Simulation summary

compound	space group	system	method	result
4H-carborundum	P63mc, #186	point defect B_Si, 4H polytype, charge 0, spin 1/2, on the hexagonal site of Si, about Cs symmetry, nucleus: C with 1 B at 1.65 Å and 3 Si at 1.91 to 1.92 Å, 3.12 Å from the atom with the most spin, mean of 2 alike	DD-PBE0 on HSE06 geometries	¹³C Fermi contact term a 7.12 MHz; dipolar part of the ¹³C hyperfine interaction, (A∥ − A_iso)/2 4.55 MHz; site spin magnetisation (Voronoi-cell integration) 0.040 electrons
carbon	Fd-3m, #227	nearest-neighbor V_C–O_C pair, charge -2, spin 1, about Cs symmetry, nucleus: C with 4 C at 1.54 to 1.56 Å, 4.42 Å from the atom with the most spin, mean of 2 alike	HSE06	¹³C Fermi contact term a 14.7 MHz; dipolar part of the ¹³C hyperfine interaction, (A∥ − A_iso)/2 1.86 MHz; site spin magnetisation (Voronoi-cell integration) 0.029 electrons; s-orbital spin population in the atom's PAW sphere 0.004 electrons; p-orbital spin population in the atom's PAW sphere 0.018 electrons